First-principles data

compound; system; theory; volume per cation site (TS) [Å^3]; saddle-point c/a ratio; computed energy band gap (at the transition state) [eV]
wurtzite AlN with O on 6.25% of the anion sites and compensating vacancies on 2.08% of the cation sites; (0001) film at +2% biaxial strain, Al47N45O3 cell, uniform polarization reversal through the layered hexagonal structure; r2SCAN+rVV10; 18.57; 1.352; 4.20